AlInAsP (space group P4̄m2) by SCAN (remark: doubtful: it includes the strain energy of another functional's geometry) → formation energy -0.48 eV atom⁻¹